First-principles data

compound & space group & case & functional & remark & result \\
\hline
lead titanium hafnium oxide (Pb2TiHfO6) & No. 123 & at p = 8 GPa & PBEsol & doubtful & electron effective mass m* 0.71 m_0 \\
potassium silver gold phosphide (K4AgAuP2) & No. 8 & - & r2SCAN & doubtful & directionally averaged hole effective mass (harmonic mean) 1.979 m_0 \\
BiGeSbSe4 & No. 119 & - & LDA & - & lowest optical-branch frequency at the BZ center (negative for an imaginary mode) -125.7 cm-1 \\
aluminum zirconium oxide (Al2ZrO5) & No. 63 & +1.12% shear deformation between [100] and [001] & PBEsol & - & directionally averaged hole effective mass (harmonic mean) 1.133 m_0; elastic strain energy 0.454 meV per atom; stress in shear 1.163 GPa \\
Re3Mn3In2C2 & P-4m2 & - & WC & not the ground state & average DOS within approximately ±0.2 eV of the Fermi level 0.793 states/eV per atom; spin polarization near E_F -13.82 %; largest atomic spin magnetic moment 2.188 μ_B \\
orthorhombic LaO3Y & - & orthorhombic Pna2_1 symmetry before relaxation & MACE-MPA-0 (machine-learned potential) & - & structural energy difference relative to the Cm form -19.61 meV per atom \\
calcium manganese fluoride (CaMnF4) & No. 140 & - & PBE & - & average volume per atom 13.4 Å3/atom \\
indium gallium aluminum oxide (InGaAl2O6) & No. 146 & biaxially strained by +0.8% in the (0001) plane & PBE & - & strain perpendicular to the (0001) plane -0.516 % \\